Computed values

orthorhombic AlIn$_3$Sb$_2$Bi$_2$ [Fmm2] | SCAN0 (remark: doubtful: it includes the strain energy of another functional's geometry) | enthalpy of mixing ΔH$_{mix}$ from the P-4m2 end members In$_2$SbBi and Al$_2$SbBi: 9.857 meV atom⁻¹
orthorhombic Al$_3$InSb$_2$Bi$_2$ [Fmm2] | SCAN0 (remark: doubtful: it includes the strain energy of another functional's geometry) | enthalpy of mixing ΔH$_{mix}$ from the P-4m2 end members In$_2$SbBi and Al$_2$SbBi: 7.407 meV atom⁻¹